Task: estimate the harmonic transition-state theory on optB88-vdW//rev-vdW-DF2 result for CCH2CH2CCCHCHC* + O* -> CCHCH2CCCHCHC* + OH* on Ru (0001) (remark: the same calculation in rev-vdW-DF2 missed its lab check on barriers).
Answer: log10 of the forward reaction rate per site in s⁻¹ at unit coverages and 200 °C -3.4, log10 of the forward reaction rate per site in s⁻¹ at unit coverages and 300 °C -0.5, log10 of the forward reaction rate per site in s⁻¹ at unit coverages and 400 °C 1.6 and log10 of the reverse rate constant in s⁻¹ at 300 °C, per site at unit coverages 4.4

Task: estimate the harmonic transition-state theory on RPBE//rev-vdW-DF2 result for conversion of the ring species cyclo[CCHCHCHCH]* to cyclo[CCCHCHCH]* with release of H* onto Mo(110).
Answer: log₁₀ of the forward rate constant kf (s⁻¹) at 200 °C 8.1, log₁₀ of the forward rate constant kf (s⁻¹) at 300 °C 9.0, log₁₀ of the forward rate constant kf (s⁻¹) at 400 °C 9.7 and log10 of the reverse rate constant in s⁻¹ at 300 °C, per site at unit coverages 3.8

Q: What does harmonic transition-state theory on RPBE//rev-vdW-DF2 give for CH2CHCH2* + O* -> CH2CHCH* + OH* on Ir (211)?
A: The log10 of the forward reaction rate per site in s⁻¹ at unit coverages and 200 °C is -4.2, the log10 of the forward reaction rate per site in s⁻¹ at unit coverages and 300 °C is -1.2, the log10 of the forward reaction rate per site in s⁻¹ at unit coverages and 400 °C is 0.9 and the log10 of the reverse rate constant in s⁻¹ at 300 °C, per site at unit coverages is 2.1.

Task: estimate the harmonic transition-state theory on rev-vdW-DF2 result for the bond scission of adsorbed SiH2Cl that gives SiHCl* and H* on rhodium (211) (remark: this method missed its lab check on barriers; a bond is so stretched that an adsorbate may be little more than its pieces).
Answer: log₁₀ of the forward rate constant kf (s⁻¹) at 200 °C 13.0, log₁₀ of the forward rate constant kf (s⁻¹) at 300 °C 13.0 and log₁₀ of the forward rate constant kf (s⁻¹) at 400 °C 13.0

Task: estimate the harmonic transition-state theory on rev-vdW-DF2 result for Al(Me-amd)Cl2* → Al(Me-amd)Cl* + Cl* on the Al/Rh-terminated RhAl(110) surface (Me-amd: N,N'-dimethylacetamidinate) (remark: this method missed its lab check on barriers).
Answer: log₁₀ of the forward rate constant kf (s⁻¹) at 200 °C 12.6, log₁₀ of the forward rate constant kf (s⁻¹) at 300 °C 12.7, log₁₀ of the forward rate constant kf (s⁻¹) at 400 °C 12.8, log10 of the reverse rate constant in s⁻¹ at 300 °C, per site at unit coverages 10.0 and log10 of the reaction probability per gas-surface collision at 300 °C 0.0